{"compound": "Sc2Ti6As3P", "space_group": "Amm2", "method": "r2SCAN", "average bond length from P to its 9 closest atoms [Å]": 2.689}